According to r²SCAN-L, the point defect S(i)⁰ in S7 Se3 Sn4 Ta1 in No. 156 (45-atom supercell) has a density of states within about 0.4 eV of the Fermi level of 0.170 states/eV per atom.
According to DFT-PBEsol, Cd4 Cs1 O2 Rb3 Se4 in No. 1 has a volume of 27 Å³ per atom.
At the BEEF-vdW level, the point defect In(Si) (site 2 of 2) in Si3 Y1 in No. 139 (substituted fraction x = 1/24) shows a density of states within about 0.4 eV of the Fermi level of 0.376 states/eV per atom.
At the OFR2 level, the point defect Ir(Co) in Co3 Cu1 Mg2 O8 in No. 160 (substituted fraction x = 1/6) shows a net spin moment of the cell of 4 μB and a largest spin moment on one atom of 0.618 μB.
According to DFT-r2SCAN, a neutral Cu-on-Y antisite in Y2CuSe in R-3m (28-atom cell) has a density of states within about 0.4 eV of the Fermi level of 0.668 states/eV per atom.
According to N12, N substituting for C (site 6 of 7) in Ti2Si5C7 in R3m (14.3% N) (remark: doubtful) has a net spin moment of the cell of 0.284 μB and a largest spin moment on one atom of 0.194 μB.
According to PBEsol+SOC, NpO2 in Fm-3m has a net magnetic moment of 0.9 μB per atom.
According to DFT-r2SCAN, the (10-11) face of Ir1 Rh4 in No. 166 (6.9 Å slab) has a density of states within about 0.2 eV of the Fermi level of 1.506 states/eV per atom.
According to DFT-PBEsol, the point defect Te(Ti)⁰ in Cu1 Te3 Ti1 Tl1 in No. 2 (36-atom supercell, elemental reference states) has a formation energy of 2.9 eV.
According to DFT-PBEsol, Cd1 Hg4 S1 Se4 in No. 119 has a shear modulus (Hill average) of 14.62 GPa, a Young's modulus (Hill average) of 40.17 GPa, an elastic constant C11 of 78.98 GPa, an elastic constant C12 of 33.39 GPa, an elastic constant C13 of 47.75 GPa and an elastic constant C33 of 62.75 GPa.
According to PET-OMat-S (machine-learned potential), LiInMn4Rh6 in I4/mmm has a shear modulus (Hill average) of 65.90 GPa, a Young's modulus (Hill average) of 171.9 GPa, a highest zone-centre vibration of the computed cell of 363.8 cm⁻¹, an energy of mixing from InMn2Rh3 and LiMn2Rh3 in the P4/mmm structure of -20.21 meV/atom, a Poisson's ratio (Hill average) of 0.304 and a longitudinal speed of sound in a polycrystal of 5.017 km/s.
At the GAM level, ZrTaSi in I4/mmm shows a computed band gap of 0.0 eV.